Computed values

RhNi2Zn3(101) surface (P4/mmm, no. 123), film thickness 11.0 Å
functional: HSE06
vacuum work function: 4.21 eV

Ta3WRu2(101) surface (P4/mmm, no. 123), film thickness 6.0 Å
functional: r2SCAN+SOC
vacuum work function: 4.25 eV